DFT results

At the RPBE level, diffusion of the pair of substitutional Mn and a vacancy on Si sites along the Σ11 (113)[1-10] symmetric tilt grain boundary in fluorite NiSi2 (remark: not checked against measurements) shows a segregation energy from the same defect in bulk NiSi2 (negative if bound) of -0.86 eV.